Mg4VO5 [No. 87] | r2SCAN+U | band gap pressure coefficient 38.2 meV/GPa | calculated band-gap deformation potential dE_g/d ln V -6.52 eV | calculated dE_g^dir/d ln V -6.55 eV | fractional change in magnetic moment per fractional change in volume 0.09 | bulk modulus of elasticity 171 GPa
LaV(PO4)2 [C2/m] | r2SCAN+U | band gap pressure coefficient -3.9 meV/GPa | calculated band-gap deformation potential dE_g/d ln V 0.49 eV | calculated dE_g^dir/d ln V 0.50 eV | fractional change in magnetic moment per fractional change in volume 0.12 | bulk modulus of elasticity 125 GPa
LaAgSe2 [No. 113] | r2SCAN+rVV10 | band gap pressure coefficient 4.3 meV/GPa | calculated band-gap deformation potential dE_g/d ln V -0.24 eV | calculated dE_g^dir/d ln V -0.24 eV | bulk modulus of elasticity 55.0 GPa
TlAgTe [Pnma] | r2SCAN+rVV10 | band gap pressure coefficient -8.1 meV/GPa | calculated band-gap deformation potential dE_g/d ln V 0.36 eV | calculated dE_g^dir/d ln V 0.92 eV | bulk modulus of elasticity 43.9 GPa